Calculated properties

CsLiS [P4/nmm] by r2SCAN+rVV10 -> mean atomic volume 25 Å³/atom
Am4Ti4O9S4 [Cm] by r2SCAN -> mean atomic volume 15 Å³/atom
YZrAg [Cmcm] by r2SCAN -> mean atomic volume 24 Å³/atom
ZnVO(PO4) [C2/c] by r2SCAN+U -> mean atomic volume 11 Å³/atom